Simulation summary

the aqueous oxidation of the Si-Ge bond of SiH2(OH)-GeH3 (a cluster model of SiGe) by ClO⁻, 3 further explicit waters, etchant at 1 mol/L, one-step oxidation by DLPNO-CCSD(T)/CBS//B3LYP-D4 plus ωB97M-V/SMD solvation (remark: this method missed its lab check) → free energy of the pre-reaction complex with respect to the isolated reactants at 25 °C 19.3 kJ/mol, Gibbs energy of the transition state relative to the separated reactants (Si-O forms, Ge-O forms, Si-Ge breaks and O-Cl breaks, 25 °C) 38.1 kJ/mol, product-complex free energy at 25 °C, referenced to the free reactants -424.5 kJ/mol
amorphous Ga-Zn-O with Ga:Zn = 1:1, Ga atom (bonded to 4 O at 1.82 to 1.87 Å), defect-free, quenched sample 3 by r2SCAN (remark: such values missed their lab check; a learned potential made the glass; the sign means little, as η is near 1) → gallium-71 quadrupolar coupling C_Q 12.3 MHz, electric-field-gradient (EFG) asymmetry η 0.94
F on O's site in amorphous InGaZnO4, at an O site originally bonded to Ga at 2.02 Å, In at 2.11 Å, In at 2.16 Å, In at 2.29 Å by r2SCAN (remark: a learned potential made the glass; not checked against measurements; one site in one model) → Fermi level, counted upwards from the conduction band minimum, at which the ion takes two electrons and parts into a neutral O vacancy and a distant ion (charge +1) 0.83 eV
anatase TiO2 [I41/amd], Se on O's site by r2SCAN → nearest-neighbour distance d_NN of Se (neighbour: O), charge +4 1.78 Å, Se off-site displacement, q = +4 1.81 Å
amorphous Ga-Zn oxide (Ga:Zn = 1:5), Zn atom (bonded to 5 O at 1.99 to 2.23 Å), defect-free, quenched sample 6 by r2SCAN (remark: such values missed their lab check; a learned potential made the glass) → ⁶⁷Zn C_Q -11.5 MHz, electric-field-gradient (EFG) asymmetry η 0.72
4-atom Fe cluster on a free-standing MoS2 monolayer with 1/16 of the top-layer S atoms removed, unreacted with the surface by r²SCAN+rVV10 (remark: this method missed its lab check; rests on an intact structure that is metastable against reacting with the surface; the flat form isn't level) → heaped or upright minus flat-lying energy difference -0.33 eV
bare Ag(111) following fluorine adsorption, 13.9 × 10¹⁴ cm⁻² F added, 0.86 nm² cell by r²SCAN+rVV10 (remark: a rebuilt layer, which a real surface needn't reach) → mean Bader charge before the modification, lifted surface Ag bonded to 3 F of the added atoms -0.01 e, mean net Bader charge after modification, lifted surface Ag atoms bonded to 3 added F atoms 0.56 e, average length of the intact Ag–Ag back bonds before surface modification, for a lifted surface Ag that binds 3 added F 2.881 Å, mean length after the modification step of the back bonds to silver that remain intact, at a lifted surface silver atom bonded to 3 of the added fluorine atoms 2.963 Å
Ge(111) with one H on each top Ge atom, etch step (*Ge)GeBr3 + H(g) → *Ge• + GeHBr3(g) (H• breaking the last Ge-Ge back bond), 1.25 nm² cell by RPBE//r²SCAN+rVV10 (remark: r2SCAN+rVV10 missed its lab check on barriers; no saddle was found; semilocal DFT tends to lower or remove radicals' barriers) → overall activation barrier including product desorption (maximum energy increase from any state to a subsequent one) 0.00 eV
Ti3SiC2 (titanium silicon carbide) [P63/mmc], scandium replacing titanium, the lowest of the inequivalent sites by r2SCAN (remark: not checked against measurements) → solution energy of Sc relative to bulk Sc and bulk Ti 0.55 eV
clean Ru(0001), band of the Mo-F stretch of F bonded to Mo and Ru (the higher in wavenumber of 2 such; one mode per cell) at the reacting site after the step MoF6 → MoF5* + F*, 1.0 nm² cell by r²SCAN+rVV10 (remark: not checked against measurements; the product may have lower forms) → out-of-plane IR intensity per cell 8.2 km/mol
otherwise clean Si(111)-2×2 with adatoms, band of the Ge-H stretch of GeH bonded to three Si (one mode per cell) at the reacting site before the step H* + H* → H2(g) (at an adatom and the nearest rest atom (Si-H and Ge-H)), 1.5 nm² cell by r²SCAN+rVV10 → average length of the stretching bonds 1.539 Å, longitudinal Cartesian force constant between the bonded atoms 14.9 eV/Å²
reaction MoCp2Cl2(g) + 5/7 (CH3)3CNH2(g) → Mo(s) + 16/7 CpH(g) + 5/7 CH3CN(g) + 2 HCl(g) by CCSD(T) with measured sublimation enthalpies → reaction enthalpy at 298 K 2.68 eV
reaction Co(tmeda)Cl2* → Co(CH3N(CH2)CH2CH2N(CH3)CH3)Cl2* + H* on Si-terminated CoSi2(111) precovered with 6.1 I per nm², 1.49 nm² cell, tmeda: tetramethylethylenediamine by optB88-vdW//rev-vdW-DF2 (remark: the same calculation in rev-vdW-DF2 missed its lab check on clean surfaces' barriers; the layer rearranges into a higher form than its reference, and a lower one may exist; the search may have missed a lower arrangement of the layer; the barrier may be too low, as DFT didn't follow the whole path; the clean surface was searched harder than the layer; it binds differently on the clean surface) → E_TS(covered) − E_TS(clean), both relative to the gas phase 1.75 eV
F interstitial near the amorphous HfO2/amorphous InGa3Zn2O8 interface, 5.4 Å into the amorphous InGa3Zn2O8 from interface 1, bonded to 1 Ga at charge +1, bonded to 2 Zn at charge -1 by HSE06 (remark: one site in one model; shallow levels aren't counted; includes a wider rearrangement of the stack; the defect moves or rebonds away from this site) → energetically favored charge state with the Fermi level at the top of the valence band of amorphous InGa3Zn2O8 1 e, q(E_F = E_CBM), a-InGa3Zn2O8 -1 e
3C-silicon carbide, tin replacing carbon, charge +2, 2 unpaired electrons, no free-carrier scattering by PBEsol (partly with r²SCAN force constants) + T-matrix and Boltzmann transport (remark: the same calculation in r2SCAN missed its lab check on dopants that give free carriers; the defect's scattering is probably a little low; leaves out scattering by the defect's spin or reorientation; may not be converged in the phonon mesh; rough, as it's largely extrapolated to long waves; rough, as its electronic state depends on the k-points) → phonon heat conductivity for 1 × 10²¹ defects per cubic centimeter at room temperature 41.9 W m-1 K-1
antipolar o-phase of ZrO2 with space group P 2_1/b 2_1/c 2_1/a (Pbca), clamped to the polar phase's (101) plane at -2% biaxial strain, in its own lowest orientation by PBEsol (remark: not checked against measurements) → shortest lattice parameter of the pseudocubic cell 4.950 Å, pseudocubic lattice parameter b_pc, with a_pc ≤ b_pc ≤ c_pc 5.057 Å, long-axis lattice parameter of the pseudocubic cell 5.243 Å
a single Co adatom on Ti(0001) under 1.5% of biaxial compression by r²SCAN+rVV10 (remark: not checked against measurements; functionals disagree on its spin) → E_a for hopping along the fast-diffusion direction 0.081 eV
clean Ir(111), O atom (in C2CoNO3; bonded to N) of reacted Co(CO)3(NO) (split into C2CoNO3 (on Ir) and CO (on Ir)), coverage 0.98 per nm² by PBEsol ΔSCF on r²SCAN+rVV10 geometries (remark: its lab check passed, but had no case like this; other products may be lower) → BE(O 1s) relative to the Fermi edge with single-line experimental calibration 531.45 eV
SF6 on unpassivated, bare Al(111), coverage 0.91 per nm², intact by r²SCAN+rVV10 (remark: at best metastable, as a reacted form is lower in r2SCAN+rVV10) → shortest nonbonded F···Al distance between adsorbate F and surface Al 3.53 Å, largest-magnitude change in S-F bond length on adsorption (signed) 0.004 Å
GaAlAs2 (P-4m2) with Be on 12.5% of the Ga sites (1.4×10²¹ cm⁻³), ordered alloy, periodic array of neutral dopants, at the undoped r2SCAN lattice, no spin-orbit coupling by r2SCAN (remark: not checked against measurements) → Fermi level position below the valence band maximum 0.278 eV, height of the conduction-band minimum (CBM) above the Fermi energy 1.802 eV
α-aluminum oxide, molybdenum replacing aluminum, net spin 1 μB at charge -2 and 0 μB at charge -3 by DD-r²SCAN (remark: such values missed their lab check) → vertical photoionisation energy for electron release from charge state -3 2.08 eV, vertical luminescence energy for valence-band hole capture, initial defect charge -3 8.07 eV
alpha-quartz silica, fluorine–aluminum complex (F_O–Al_Si), in its lowest form at each charge by HSEsol (remark: not checked against measurements) → relaxation volume in charge state +1 with the Fermi level at the valence band maximum 9.8 Å³, relaxation volume ΔV_rel of the +1 charge state, Fermi energy at the conduction band edge 26.5 Å³
the gas-phase protolysis TaF5 + CH3CH2OH → Ta(CH3CH2O)F4 + HF by transition-state theory with Eckart tunneling on PBE0-D3(BJ)//ωB97X-D3(BJ) (remark: the same calculation in ωB97M-V missed its lab check on rates; overstated, as the saddle lies below the reactants) → log10(k_∞/cm³ molecule⁻¹ s⁻¹) at 100 °C -13.2, log10(k_∞/cm³ molecule⁻¹ s⁻¹) at 200 °C -13.5, log10(k_∞/cm³ molecule⁻¹ s⁻¹) at 300 °C -13.7, log10(k_∞/cm³ molecule⁻¹ s⁻¹) at 400 °C -13.8
the reaction CH3OH* → CH2OH* + H* on Rh(111) precovered with 2.5 Me-amd per nm², 1.57 nm² cell, Me-amd: N,N'-dimethylacetamidinate by RPBE//rev-vdW-DF2 (remark: not checked against measurements) → reaction energy with each species adsorbed separately 0.50 eV
LiF(100), ligand transfer F* + BF2Cl → Cl* + BF3, which hands Cl to a top Li atom (originally bonded to 5 F), 1.18 nm² cell by r²SCAN+rVV10 (remark: the saddle may be that of another motion) → ΔE_ZPE for the barrier measured from the adsorbed state 0.01 eV, zero-point correction to the apparent activation barrier, measured from the separated reactants 0.02 eV
cristobalite-like germanium diselenide [I-42d], erbium replacing germanium by DD-RSH-CAM (remark: this method missed its lab check; 4f levels left out) → ε(1+/1-) − E_v 0.83 eV, E_c − ε(1+/1-) 2.02 eV
m-HfO2(001) surface hydroxylated with 7.6 bridge-bonded OH per nm², reaction O-H* + Hf(NEtMe)4 → O-Hf(NEtMe)3* + HNEtMe (first ligand exchange), 1.06 nm² cell by r²SCAN+rVV10 (remark: this method missed its lab check on barriers; no saddle was found; the barrier from the intact adsorbed state is unknown; the path ends above the lowest product, and the step's own rise may be far lower) → effective energy barrier including the desorption step (largest climb from any state to any later state) 0.76 eV
amorphous In-Ga-Zn-O (In:Ga:Zn = 2:1:3), Zn atom (bonded to 4 O; 3.81 Å from the defect) at an O vacancy holding two H (charge 0; as two H on metals; the missing O was bonded to 4 In; nearest metals In at 2.2 Å, In at 2.3 Å, In at 2.4 Å, In at 2.8 Å and Zn at 3.0 Å) by r2SCAN (remark: not checked against measurements; a learned potential made the glass; with the core hole its sign may differ) → initial-state ΔBE(Zn 1s) vs. the Zn mean in the defect-free film 0.16 eV, Zn 1s binding energy shift in the initial-state approximation, relative to the same atom without the defect 0.20 eV
O vacancy with added H near the amorphous Al2O3/amorphous SiO2 interface, 0.5 Å into the amorphous SiO2 from interface 1 by HSE06 (remark: one site in one model; the passivant doesn't stay bonded at the defect; includes a wider rearrangement of the stack; an unsure charge correction; its depth differs with its charge; this method missed its lab check) → E_t − E_v (+3/+1), a-Al2O3 1.98 eV
zinc-blende gallium phosphide, vacancy–silicon complex (V_P–Si_Ga), charge +1, spin 1/2, about Cs symmetry, nucleus: Ga with 4 P at 2.36 to 2.37 Å, 7.66 Å from the atom with the most spin, mean of 2 alike by r²SCAN on HSE06 geometries (remark: this charge is never the stable one; the isotropic part lacks core polarization; in a test radical the isotropic part was over 25% off the all-electron value) → ⁶⁹Ga isotropic hyperfine coupling 35.9 MHz, ⁶⁹Ga anisotropic hyperfine parameter b (A∥ = a + 2b) 2.82 MHz
reaction 5/2 Zr(N(CH3)2)4(g) + 2 AlCl3(g) → ZrAl2(s) + 3/2 ZrCl4(g) + 10 CH3NCH2(g) + 5 H2(g) by RPBE//rev-vdW-DF2 (remark: this method missed its lab check, putting depositions too far uphill) → reaction energy without zero-point or thermal corrections 10.05 eV, ΔG at 200 °C with each gas at 1 bar 0.50 eV, ΔG at 300 °C with each gas at 1 bar -1.15 eV, ΔG at 400 °C with each gas at 1 bar -2.81 eV
one additional H atom incorporated in an amorphous Ru72B28 matrix, mean over cells, without zero-point energy by PBEsol on rescaled r²SCAN geometries (remark: the same calculation in r2SCAN missed its lab check on diffusion barriers; for H in metallic glasses such barriers are mostly above the measured ones; a learned potential made the glass) → activation energy for permeation per atom relative to H2 gas 0.57 eV, activation barrier for diffusion 0.76 eV